formula  symmetry  case  method  surface energy [J/m²]
Ti4HfN5  I4/m, no. 87  (001) face, film 8.7 angstroms in thickness  PET-OMat-S (machine-learned potential)  1.1